First-principles data

crystal	case	theory	remark	transition level above valence band of amorphous InGa3Zn2O8 (0/-2) [eV]	transition level below conduction band of amorphous InGa3Zn2O8 (0/-2) [eV]	transition level above valence band of amorphous Al2O3 (0/-2) [eV]	transition level below conduction band of amorphous Al2O3 (0/-2) [eV]
near-interfacial O_i defect in an a-Al₂O₃/a-InGa₃Zn₂O₈ stack	0.9 Å into the amorphous InGa3Zn2O8 from interface 2, bonded to 1 Al + 1 Ga + 1 O at charge +2, bonded to 1 Ga + 1 In + 1 Zn at charge -2	HSE06 hybrid DFT	one site in one model; includes a wider rearrangement of the stack; the defect moves or rebonds away from this site; not converged with the cell's size; its depth differs with its charge; this method missed its lab check	1.58	1.28	1.20	4.24